Calculated properties

When the GaAlO3(010) surface (Cc) (5.6 Å thick film) is calculated with DFT-PBE (remark: doubtful: it includes the strain energy of another functional's geometry), the surface energy is 1.10 J/m².